DFT results

At the Meep, on r2SCAN+rVV10 with the gap of HSE06 level, SrSbO2I [Cmcm] shows a wire-grid extinction ratio at 193 nm of 37.0 dB and a wire-grid transmittance at 193 nm of 22 %.
At the Meep, on r2SCAN with the gap of HSE06 level, Ca5MgZn8O2N8 [P6_3mc] (gap: HSE06, wavelength: 193, period: 100, width: 30, height: 170) shows a wire-grid extinction ratio at 193 nm of 52.6 dB and a wire-grid transmittance at 193 nm of 23 %.
According to Meep, on r2SCAN, Pt2PI [P-4m2] has a wire-grid extinction ratio at 193 nm of 22.0 dB and a wire-grid transmittance at 193 nm of 29 %.
At the Meep, on r2SCAN with the gap of HSE06 level, Al4Ti3SnTa2Nb2O24 [Pm] shows a wire-grid extinction ratio at 193 nm of 43.2 dB and a wire-grid transmittance at 193 nm of 27 %.
According to Meep, on r2SCAN+rVV10 with the gap of HSE06, Zn5In18AlO5N19 [Pm] has a wire-grid extinction ratio at 193 nm of 48.7 dB and a wire-grid transmittance at 193 nm of 28 %.
According to Meep, on r2SCAN, delta-AuSn has a wire-grid extinction ratio at 193 nm of 9.2 dB and a wire-grid transmittance at 193 nm of 24 %.
According to Meep, on r2SCAN with the gap of HSE06, Ag2FeSnS4 [I-4] has a wire-grid extinction ratio at 193 nm of 37.3 dB and a wire-grid transmittance at 193 nm of 24 %.
At the Meep, on r2SCAN level, NdCd4 [Imma] shows a wire-grid extinction ratio at 193 nm of 4.4 dB and a wire-grid transmittance at 193 nm of 25 %.